Computed values

HSE06 gives YSO [P1, triclinic] (remark: doubtful: it includes the strain energy of another functional's geometry) an energy relative to the Cm order with 82% unlike pairs of -137.5 meV/atom.
r2SCAN+rVV10 predicts that NiAg₂Cu₂Ir₂ [P1, triclinic] (Cm order with 46% unlike pairs) (remark: doubtful: it includes the strain energy of another functional's geometry) has an energy relative to the Cm order with 82% unlike pairs of -95.55 meV/atom.